First-principles data

| crystal | symmetry | system | method | remark | result |
|---|---|---|---|---|---|
| zirconium(IV) sulfide (ZrS₂) | P3̄m1 | ε_biax = -1.5% in the (0001) plane | LDA | doubtful: it includes the strain energy of another functional's geometry | ΔE vs. the undeformed cell -2.013 meV per atom |
| Sb3Ga4As7 | R3m | - | LDA | doubtful: the cells may differ in a second way, such as a distortion that only some of them made, so their differences needn't come from the stated change | formation energy -0.1 eV/atom |
| cubic perovskite SrIrO3 | Pm-3m | - | vdW-DF-C09 | - | formation energy -1.9 eV/atom |
| L12 TiPt₃ | - | - | SevenNet-l3i5 (machine-learned potential) | - | speed of sound (longitudinal, polycrystalline) 4.418 km s⁻¹; S-wave velocity of the polycrystalline material 2.060 km s⁻¹; elastic Debye temperature θD 277.4 K |